* amorphous SiO2 surface bearing 4.1 OH groups per nm², reaction O-H* + MoO2Cl2 → O-MoO2Cl* + HCl at a full inhibitor layer of butanoic acid (bound by nPrCOOH + OH* → C4H7O2* + H2O; 3.4 per nm²), 1.45 nm² slab cell, gas phase at 10 Pa: transition-state theory on rev-vdW-DF2//r²SCAN+rVV10 (remark: not checked against measurements; an unconfirmed saddle; one patch of a glass that a learned potential made; the slab has a lower form; with estimated vibrations) Arrhenius activation energy of the reaction from the adsorbed state (400 °C) 1.64 eV, log10 of the rate constant of the reaction from the adsorbed state in s⁻¹ (400 °C) 0.9, log10 of the reverse rate constant in s⁻¹ (400 °C) 12.2, log10 of the reaction probability per collision (400 °C) -12.4